Compound, Space group, Theory, Conduction-band effective mass [m_e]
LaSnSbO6, P-31c, GGA-PBEsol, 0.45